First-principles data

Compound & Case & Method & Remark & Change in s-orbital occupation in the atomic sphere relative to the same atom in the defect-free structure \\
\hline
amorphous InGaZnO4 of low density (5.53 g/cm³) & In atom (with a share of the trapped electrons; neighbours O at 2.07, 2.10, 2.13 and 2.15 Å; nearest metal In at 3.05 Å; 4.56 Å from the defect) at interstitial H (charge -1; as a hydroxyl; nearest metals Ga at 2.4 Å, Ga at 2.5 Å, Zn at 2.5 Å, Zn at 2.7 Å and In at 2.9 Å) & r²SCAN & a learned potential made the glass; metals trap two of the electrons, and in HSE06 such forms are almost never as stable as charge +1; includes a lasting rearrangement of the glass & 0.05 \\